Calculated properties

Compound, Case, Functional, Remark, "Change in transition-state energy from the clean surface, with both energies relative to the gas [eV]"
CH3OH(ads) → CH2OH(ads) + H(ads) on Ru(0001) at a C2H5 precoverage of 5.9 nm⁻², 1.02 nm² cell, rev-vdW-DF2, "this method missed its lab check on clean surfaces' barriers; the barrier may be too high, as the path starts above the reactants' lowest state; it binds differently on the clean surface", 0.95